{"compound": "Cl₂IPZn₃", "space_group": "Pm", "method": "PBEsol+D3(BJ)", "mean clamped-ion dielectric constant": 5.050, "static refractive index n(0) averaged over directions": 2.247}
{"compound": "ordered MgS₀.₅Se₀.₅", "space_group": "R3̄m", "method": "GLLB-SC", "calculated energy gap [eV]": 4.2}
{"compound": "B₂Ga₂P₃Sb", "space_group": "R3m", "method": "PET-OMAD-S (machine-learned potential)", "minimum optical phonon frequency ω_min at the Γ point (imaginary modes negative) [1/cm]": 64.58}
{"compound": "bismuth-I", "system": "+0.8% biaxial strain parallel to (112̄0)", "method": "r2SCAN meta-GGA", "remark": "without LO-TO splitting", "highest phonon wavenumber at q = 0 (without LO–TO splitting) [1/cm]": 114, "expt.": "unstrained Bi (rhombohedral, R-3m): highest zone-centre phonon = 90 cm⁻¹ (single crystal, 300 K, Raman scattering)"}